First-principles data

According to HISS, one F atom replacing one O atom in amorphous Ga-Zn oxide (Ga:Zn atomic ratio 5:1) (remark: a learned potential made the glass; not checked against measurements; the sites that gave a value needn't be typical) has a standard deviation over sites of the reaction energy of filling the O vacancy (from ½F2, charge 0 when empty and +1 when filled, Fermi level at the conduction band minimum) of 0.59 eV and a standard deviation over sites of the reaction energy of filling the O vacancy (from ½F2, charge +2 when empty and +1 when filled, Fermi level at the conduction band minimum) of 0.55 eV. According to HSE06, a defect pair of Si at the Y position and an O vacancy in cubic yttrium oxide in Ia-3, cubic (charge 0, spin 1/2, on the Y site with 6 O at a mean 2.28 Å, about C1 symmetry, nucleus: O with 1 Si at 1.69 Å and 3 Y at 2.42 to 2.47 Å, 1.69 Å from the atom with the most spin) (remark: this charge is never the stable one) has a net p spin on the atom (in its PAW sphere) of 0.030 electrons.